Computed values

DFT (r2SCAN) predicts that an O atom (bonded to 2 Ga and 1 Zn; 1.95 Å from the defect) at an O vacancy holding two H (charge +2; as one H on metal and a hydroxyl; the missing O was bonded to 2 In and 1 Ga; nearest metals Ga at 1.8 Å, In at 2.4 Å, Zn at 2.9 Å, In at 3.0 Å and In at 3.7 Å) in amorphous InGaZnO4 (cooled at 270 K/ps) (remark: such values missed their lab check; a learned potential made the glass; the sign means little, as η is near 1) has a C_Q (e²qQ/h) of ¹⁷O of 3.25 MHz and a η (EFG) of 0.94. HSE06 on r²SCAN geometries gives an O atom (bonded to 4 In; 2.89 Å from the defect) at an O vacancy holding one H (charge -1; as H on metal; the missing O was bonded to 4 In; nearest metals In at 2.2 Å, In at 2.2 Å, In at 2.2 Å, In at 2.3 Å and In at 3.6 Å) in amorphous multicomponent oxide with In, Ga and Zn cations in a mole ratio of 10:1:1 (remark: such values missed their lab check; a learned potential made the glass; it may ionize in a larger cell; metals trap two of the electrons, and in HSE06 such forms are almost never as stable as charge +1) a C_Q (e²qQ/h) of ¹⁷O of -1.83 MHz. r²SCAN with semicore states gives an O atom (bonded to 2 In and 1 Zn at 1.96 to 2.12 Å) in amorphous In-Ga-Zn oxide (In:Ga:Zn = 1:3:2) (defect-free, quenched sample 7) (remark: such values missed their lab check; a learned potential made the glass) a C_Q (e²qQ/h) of ¹⁷O of 6.16 MHz. r²SCAN with semicore states predicts that an O atom (bonded to 2 Ga and 1 Zn at 1.85 to 1.99 Å) in amorphous Ga-Zn oxide (Ga:Zn = 1:1) (defect-free, quenched sample 1) (remark: such values missed their lab check; a learned potential made the glass) has a C_Q (e²qQ/h) of ¹⁷O of -5.07 MHz. LAK on r²SCAN geometries predicts that an O atom (bonded to 2 In and 1 Zn; 3.44 Å from the defect) at an O vacancy holding one H (charge -1; as H on metal; the missing O was bonded to 3 In and 1 Zn; nearest metals Ga at 1.6 Å, In at 1.7 Å, In at 2.4 Å, Zn at 3.0 Å and In at 3.6 Å) in amorphous multicomponent oxide with In, Ga and Zn cations in a mole ratio of 2:1:1 (remark: such values missed their lab check; a learned potential made the glass; metals trap two of the electrons, and in HSE06 such forms are almost never as stable as charge +1) has a C_Q (e²qQ/h) of ¹⁷O of 3.80 MHz. LAK on r²SCAN geometries predicts that an O atom (bonded to 2 In and 2 Ga at 1.88 to 2.54 Å) in amorphous In-Ga-Zn oxide (In:Ga:Zn = 2:2:1) (defect-free, quenched sample 8) (remark: such values missed their lab check; a learned potential made the glass) has a C_Q (e²qQ/h) of ¹⁷O of 4.02 MHz. r²SCAN with semicore states gives an O atom (bonded to 2 In and 1 Ga at 1.88 to 2.21 Å) in amorphous multicomponent oxide with In, Ga and Zn cations in a mole ratio of 5:1:3 (sample 2, generated by quenching, no defect introduced) (remark: such values missed their lab check; a learned potential made the glass) a C_Q (e²qQ/h) of ¹⁷O of 4.19 MHz. LAK on r²SCAN geometries gives an O atom (bonded to 2 In, 1 Ga and 1 Zn; to 1 In, 1 Ga and 1 Zn without the defect; 3.13 Å from the defect) at an O vacancy (charge +2; the missing O was bonded to 4 In; nearest metals In at 2.0 Å, In at 2.3 Å, In at 2.4 Å, In at 2.4 Å and Ga at 3.3 Å) in amorphous multicomponent oxide with In, Ga and Zn cations in a mole ratio of 3:1:2 (remark: such values missed their lab check; a learned potential made the glass; includes a lasting rearrangement of the glass; the sign means little, as η is near 1) a C_Q (e²qQ/h) of ¹⁷O of -2.18 MHz. LAK on r²SCAN geometries predicts that an O atom (bonded to 3 In at 2.04 to 2.18 Å) in am-In2O3 (sample 1, generated by quenching, no defect introduced) (remark: such values missed their lab check; a learned potential made the glass) has a C_Q (e²qQ/h) of ¹⁷O of 3.11 MHz. LAK on r²SCAN geometries gives an O atom (of a hydroxyl; neighbours Zn at 2.04 Å (which has 5 O), Zn at 2.10 Å (4 O), In at 2.32 Å (6 O); H at 0.970 Å; 0.97 Å from the defect) at interstitial H (charge +1; as a hydroxyl; nearest metals Zn at 2.4 Å, Zn at 2.4 Å, Zn at 2.4 Å, In at 2.5 Å and In at 2.7 Å) in amorphous In-Zn oxide (In:Zn = 1:3) (remark: such values missed their lab check; a learned potential made the glass) a C_Q (e²qQ/h) of ¹⁷O of -6.12 MHz and a η (EFG) of 0.49. HSE06 on r²SCAN geometries predicts that an O atom (bonded to 1 In and 3 Ga; 3.50 Å from the defect) at interstitial H (charge -1; as a hydroxyl; nearest metals Ga at 2.4 Å, In at 2.6 Å, In at 2.6 Å, Ga at 2.8 Å and In at 2.9 Å) in amorphous indium-gallium oxide (2:1 In:Ga) (remark: such values missed their lab check; a learned potential made the glass; metals trap two of the electrons, and in HSE06 such forms are almost never as stable as charge +1; the sign means little, as η is near 1) has a C_Q (e²qQ/h) of ¹⁷O of -1.94 MHz. DFT (r2SCAN) gives an O atom (bonded to 2 In and 1 Zn; 3.56 Å from the defect) at an O vacancy (charge +2; the missing O was bonded to 4 In; nearest metals In at 2.4 Å, In at 2.6 Å, In at 2.6 Å, In at 2.7 Å and Ga at 3.8 Å) in amorphous In-Ga-Zn oxide (In:Ga:Zn = 3:2:1) (remark: such values missed their lab check; a learned potential made the glass) a C_Q (e²qQ/h) of ¹⁷O of 4.86 MHz and a η (EFG) of 0.63. DFT (r2SCAN) gives an O atom (bonded to 1 In and 2 Ga; 1.64 Å from the defect) at interstitial H (charge -1; as a hydroxyl; nearest metals Ga at 2.5 Å, In at 2.5 Å, Ga at 2.6 Å, Ga at 3.0 Å and Ga at 3.0 Å) in amorphous multicomponent oxide with In, Ga and Zn cations in a mole ratio of 2:3:1 (remark: such values missed their lab check; a learned potential made the glass; it may ionize in a larger cell; metals trap two of the electrons, and in HSE06 such forms are almost never as stable as charge +1) a C_Q (e²qQ/h) of ¹⁷O of 3.67 MHz and a η (EFG) of 0.44. DFT (r2SCAN) gives an O atom (bonded to 1 In, 1 Ga and 1 Zn; 3.60 Å from the defect) at an O vacancy (charge +2; the missing O was bonded to 2 In, 1 Ga and 1 Zn; nearest metals In at 2.4 Å, In at 2.5 Å, Zn at 2.6 Å, Ga at 2.8 Å and Zn at 2.9 Å) in amorphous multicomponent oxide with In, Ga and Zn cations in a mole ratio of 2:1:3 (remark: such values missed their lab check; a learned potential made the glass) a C_Q (e²qQ/h) of ¹⁷O of 4.29 MHz and a η (EFG) of 0.85. r²SCAN with semicore states gives an O atom (bonded to 3 In and 1 Ga at 1.91 to 2.41 Å) in amorphous multicomponent oxide with In, Ga and Zn cations in a mole ratio of 1:1:2 (sample 5, generated by quenching, no defect introduced) (remark: such values missed their lab check; a learned potential made the glass) a C_Q (e²qQ/h) of ¹⁷O of 1.69 MHz. DFT (r2SCAN) predicts that an O atom (bonded to 2 In and 1 Ga at 1.84 to 2.18 Å) in amorphous multicomponent oxide with In, Ga and Zn cations in a mole ratio of 4:2:3 (sample 5, generated by quenching, no defect introduced) (remark: such values missed their lab check; a learned potential made the glass) has a C_Q (e²qQ/h) of ¹⁷O of 5.74 MHz and a η (EFG) of 0.07. LAK on r²SCAN geometries predicts that an O atom (bonded to 3 Zn; 2.79 Å from the defect) at an O vacancy (charge 0; the missing O was bonded to 1 Ga and 2 Zn; nearest metals Zn at 1.3 Å, Ga at 1.8 Å, Zn at 2.8 Å, Ga at 3.0 Å and Zn at 3.1 Å) in amorphous Ga-Zn oxide (Ga:Zn = 2:1) (remark: such values missed their lab check; a learned potential made the glass; includes a lasting rearrangement of the glass) has a C_Q (e²qQ/h) of ¹⁷O of 4.22 MHz. DFT (r2SCAN) gives an O atom (bonded to 4 In; 3.30 Å from the defect) at an O vacancy holding two H (charge +2; as one H on metal and a hydroxyl; the missing O was bonded to 2 In and 2 Ga; nearest metals Ga at 2.0 Å, In at 2.2 Å, Ga at 2.2 Å, In at 2.7 Å and Ga at 3.4 Å) in amorphous indium-gallium oxide (3:1 In:Ga) (remark: such values missed their lab check; a learned potential made the glass) a C_Q (e²qQ/h) of ¹⁷O of 1.88 MHz and a η (EFG) of 0.72. HSE06 on r²SCAN geometries predicts that an O atom (bonded to 3 In and 1 Ga at 1.93 to 2.20 Å) in amorphous In-Ga-Zn oxide (In:Ga:Zn = 4:1:1) (defect-free, quenched sample 3) (remark: such values missed their lab check; a learned potential made the glass) has a C_Q (e²qQ/h) of ¹⁷O of 3.20 MHz. LAK on r²SCAN geometries predicts that an O atom (bonded to 2 In and 2 Zn; 3.45 Å from the defect) at interstitial H (charge +1; as a hydroxyl; nearest metals In at 2.5 Å, In at 2.7 Å, In at 2.7 Å, Zn at 2.8 Å and Zn at 3.0 Å) in amorphous multicomponent oxide with In, Ga and Zn cations in a mole ratio of 5:1:6 (remark: such values missed their lab check; a learned potential made the glass) has a C_Q (e²qQ/h) of ¹⁷O of 1.86 MHz.